formula; system; method; remark; result
amorphous In-Ga-Zn oxide (In:Ga:Zn = 1:2:1); "In atom (neighbours O at 2.06, 2.09, 2.17, 2.19 and 2.24 Å; nearest metal Ga at 2.71 Å; 4.98 Å from the defect) at an O vacancy (charge +1; the missing O was bonded to 1 Ga and 3 Zn; nearest metals Zn at 1.8 Å, Zn at 1.8 Å, Zn at 2.1 Å, Ga at 2.7 Å and In at 3.5 Å)"; LAK on r2SCAN geometries; "a learned potential made the glass; it may ionize in a larger cell; this form is never the stable one in HSE06"; "l = 0 component of the spin population in the atom's PAW augmentation sphere 0.004 electrons; l = 1 projected spin population in the atom's PAW augmentation sphere 0.001 electrons; local d spin magnetization in the PAW sphere 0.000 electrons"
adsorbed CCHC on Rh(111) with preadsorbed CH₃C at 4.0 per nm²; surface cell area 1.01 nm²; optB88-vdW//rev-vdW-DF2; the same calculation in rev-vdW-DF2 missed its lab check on clean surfaces; "formation energy w.r.t. CH₄(g) + H₂(g) 4.06 eV; change in adsorption energy relative to the clean surface (positive = weaker binding) 0.06 eV"